gaseous V(SiMe3)Cl3, name: trichloro(trimethylsilyl)vanadium by ωB97X-D3(BJ) => maximum bond angle θ(Cl-V-Si) 95 deg